According to PBEsol, Y<sub>3</sub>AlTe<sub>6</sub> in R-3 has an energy of formation of -1.11 eV per atom.

According to HISS, C<sub>26</sub>H<sub>12</sub>F<sub>2</sub>N<sub>2</sub>O<sub>4</sub> in P2<sub>1</sub>/c (at p = 0.5 GPa) has a computed smallest direct gap of 2.668 eV.

According to r2SCAN+D3(BJ), HfMoS<sub>2</sub>Te<sub>2</sub> in P3m1 has an energy of formation of -0.86 eV per atom.

According to PBEsol, wurtzite AlN in P63mc has a hole mass (harmonic mean over directions) of 0.680 m_e.

According to Stillinger-Weber (force field), ordered Hg<sub>0.5</sub>Cd<sub>0.5</sub>S<sub>0.5</sub>Te<sub>0.5</sub> in R3m ((0001) biaxial strain, ε<sub>∥</sub> = +2%, ε<sub>⊥</sub> = 0) has a lowest optical phonon at the zone centre (negative if imaginary) of 55.15 cm⁻¹.

At the PBEsol level, RuMo<sub>3</sub> in P2<sub>1</sub>/m shows a density of states within about 0.2 eV of the Fermi level of 0.928 states/eV per atom.

At the MACE-MPA-0 (machine-learned potential) level, MoOs<sub>3</sub> in Pmmn shows a volume of 14.8 Å³ per atom.

According to PET-OMat-S (machine-learned potential), CrGaB<sub>2</sub>O<sub>6</sub> in R-3 (+1.5% uniaxial strain parallel to [0001]) has an energy relative to the unstrained cell of 1.168 meV/atom and a uniaxial stress, positive in tension of 2.666 GPa.

According to PET-MAD-S 1.6 (machine-learned potential), Cs3RhClF5 in Cm has a volume of 26.7 Å³ per atom.

According to PBEsol, Ca<sub>2</sub>AsH in P4/nmm has an energy of formation of -0.98 eV per atom.

According to mBJ, Ga<sub>2</sub>Al<sub>4</sub>P<sub>3</sub>As<sub>3</sub> in Pm has a hole mass (harmonic mean over directions) of 0.314 m_e.

According to MACE-MPA-0 (machine-learned potential), Zr<sub>3</sub>Ti<sub>3</sub>GaBi<sub>2</sub> in P-62m (under biaxial strain of +2.4% in the (0001) plane) has a volume of 21.3 Å³ per atom.